Simulation summary

CaAuAs (P-6m2, No. 187), (11-20) facet, d_slab = 19.5 Å by r2SCAN => nearest-neighbor distance averaged over all atoms 2.712 Å, z_max − z_min of the slab's atomic positions 17.93 Å, shortest nearest-neighbor distance 2.462 Å
ScPd₄Au₅ (P-1, No. 2), (001) facet, d_slab = 18.2 Å by r2SCAN => nearest-neighbor distance averaged over all atoms 2.758 Å, z_max − z_min of the slab's atomic positions 17.03 Å, shortest nearest-neighbor distance 2.603 Å
SnGe2Te6 (C2/c), (110) surface, 8.7 Å film by r2SCAN => nearest-neighbor distance averaged over all atoms 2.630 Å, z_max − z_min of the slab's atomic positions 8.285 Å, shortest nearest-neighbor distance 2.500 Å
NbVSb₄ (Cm, No. 8), (010) facet, d_slab = 5.4 Å by r2SCAN => nearest-neighbor distance averaged over all atoms 2.694 Å, z_max − z_min of the slab's atomic positions 4.288 Å, shortest nearest-neighbor distance 2.257 Å
YIrGa (Pnma, No. 62), (001) facet, d_slab = 3.8 Å by r2SCAN => nearest-neighbor distance averaged over all atoms 2.571 Å, z_max − z_min of the slab's atomic positions 2.427 Å, shortest nearest-neighbor distance 2.475 Å
ScNiGa₂ (Cmcm, No. 63), (001) facet, d_slab = 12.8 Å by r2SCAN => nearest-neighbor distance averaged over all atoms 2.486 Å, z_max − z_min of the slab's atomic positions 11.98 Å, shortest nearest-neighbor distance 2.384 Å
Mg₃Zn₃S₅Se (Cm, No. 8), (010) facet, d_slab = 5.9 Å by HSE06 => nearest-neighbor distance averaged over all atoms 2.324 Å, z_max − z_min of the slab's atomic positions 4.218 Å, shortest nearest-neighbor distance 2.252 Å
ZrPt₂Se₄Te₂ (Cm, No. 8), ultrathin sheet, N = 2 layers by r²SCAN+D3(BJ) => nearest-neighbor distance averaged over all atoms 2.584 Å, vertical distance between the top and bottom atoms 9.557 Å, mean interlayer distance 6.062 Å